Computed values

compound & symmetry & system & method & remark & result \\
\hline
In3Al2As2Bi3 & Imm2 & - & PET-OMAD-S+D3(BJ) (machine-learned potential) & - & heat of formation 0.07 eV/atom \\
KSr₂Nb₃O₁₀ & P4/mmm & - & SevenNet-l3i5 (machine-learned potential) & without LO-TO splitting & ω_max(Γ) 922 cm⁻¹ \\
ZnSc₂SnN₄ & I4̄ & - & vdW-DF3-opt1 & - & computed lowest direct bandgap 2.556 eV \\
Ba₂CdF₆ & Immm & - & PBEsol & - & mean atomic volume 17.0 Å³/atom \\
MgNbVO₂F₈ & Cm & +2.4% uniaxial strain along [100] & BEEF-vdW & - & mean atomic volume 16.1 Å³/atom \\
Ta₄Pt & I4/m & - & PET-OMat-S (machine-learned potential) & - & mean atomic volume 17.6 Å³/atom \\
CuAlGaO4 & Imma & - & PBEsol & - & mean atomic volume 9.9 Å³/atom \\
Cu₂ZnSiSSe₃ & Cm & - & PET-OMat-S+D3(BJ) (machine-learned potential) & - & Voigt–Reuss–Hill shear modulus 30.62 GPa; VRH-averaged elastic modulus E 80.98 GPa; Hill-averaged Poisson ratio 0.323; isotropic aggregate V_P 4.798 km s⁻¹; S-wave velocity of the polycrystalline material 2.455 km s⁻¹; Debye temperature (elastic) 301.6 K \\